Q: What does PBE give for In4SbAs3 (No. 215) (remark: doubtful)?
A: The empirically estimated Vickers hardness is 2.671 GPa, the polycrystalline longitudinal elastic wave velocity v_l is 3.596 km/s, the transverse acoustic velocity v_T in polycrystalline form is 1.827 km/s and the Debye temperature Θ_D from the average sound velocity is 192.9 K.

Q: What does GFN1-xTB (tight binding) give for Ga4SbAs3 (P-43m)?
A: The empirically estimated Vickers hardness is 3.806 GPa, the polycrystalline longitudinal elastic wave velocity v_l is 4.205 km/s, the transverse acoustic velocity v_T in polycrystalline form is 2.219 km/s and the Debye temperature Θ_D from the average sound velocity is 251.4 K.

As measured, Sn (Fd-3m) has a Debye temperature of 210 K (gray). As measured, Sn (I41/amd) has a Knoop hardness of 0.0706 GPa (polycrystal, 50 g load), a longitudinal speed of sound of 3380 m/s, or 3.38 km/s (293 K) and a transverse speed of sound of 1670 m/s (298 K, rolled).
Q: What does GFN1-xTB (tight binding) give for alpha-Sn (Fd-3m)?
A: The empirically estimated Vickers hardness is 2.593 GPa, the polycrystalline longitudinal elastic wave velocity v_l is 3.779 km/s, the transverse acoustic velocity v_T in polycrystalline form is 1.732 km/s and the Debye temperature Θ_D from the average sound velocity is 178.6 K.

When InSb (F-43m) is measured, the Vickers hardness is 2.2 GPa (sphalerite, 50 g load), the longitudinal speed of sound is 3.59 km/s (293 K), the transverse speed of sound is 1.91 km/s (293 K) and the Debye temperature is 200 K (calorimetric, limit at 0 K).
Q: What does MS2 give for zinc-blende indium(III) antimonide?
A: The empirically estimated Vickers hardness is 2.782 GPa, the polycrystalline longitudinal elastic wave velocity v_l is 3.445 km/s, the transverse acoustic velocity v_T in polycrystalline form is 1.804 km/s and the Debye temperature Θ_D from the average sound velocity is 184.2 K.

Q: What does MACE-MPA-0 (machine-learned potential) give for Ga4PN3 (No. 215)?
A: The empirically estimated Vickers hardness is 7.826 GPa, the polycrystalline longitudinal elastic wave velocity v_l is 5.559 km/s, the transverse acoustic velocity v_T in polycrystalline form is 3.131 km/s and the Debye temperature Θ_D from the average sound velocity is 432.2 K.

In experiments on GaSb (F-43m), the Knoop hardness is 4.41 GPa (25 g load, orientation-dependent), the longitudinal speed of sound is 4.3 km/s, the transverse speed of sound is 2.52 km/s and the Debye temperature is 265 K.
Task: estimate the PBE result for zinc-blende gallium(III) antimonide.
Answer: empirically estimated Vickers hardness 4.282 GPa, polycrystalline longitudinal elastic wave velocity v_l 3.935 km/s, transverse acoustic velocity v_T in polycrystalline form 2.334 km/s and Debye temperature Θ_D from the average sound velocity 246.2 K

Task: estimate the PET-OMat-S+D3(BJ) (machine-learned potential) result for Al4As3P (No. 215).
Answer: empirically estimated Vickers hardness 6.189 GPa, polycrystalline longitudinal elastic wave velocity v_l 6.186 km/s, transverse acoustic velocity v_T in polycrystalline form 3.465 km/s and Debye temperature Θ_D from the average sound velocity 409.1 K

Experimentally, Ge (Fd-3m) has a Knoop hardness of 780 kgf/mm² (diamond, 300 K), a longitudinal speed of sound of 5.41 km/s, a transverse speed of sound of 3.1 km/s (293 K) and a Debye temperature of 374 K (pure).
Q: What does GFN1-xTB (tight binding) give for diamond-cubic Ge (Fd-3m)?
A: The empirically estimated Vickers hardness is 5.075 GPa, the polycrystalline longitudinal elastic wave velocity v_l is 4.804 km/s, the transverse acoustic velocity v_T in polycrystalline form is 2.607 km/s and the Debye temperature Θ_D from the average sound velocity is 298.6 K.